| compound | symmetry | method | result |
|---|---|---|---|
| AgAs2O6 | C2/c | r2SCAN | largest spin moment within a sphere 0.45 μB |
| K$_{3}$Ce$_{2}$ScSe$_{6}$ | C2/m | r²SCAN+rVV10 | net magnetic moment 0.00 μB/atom |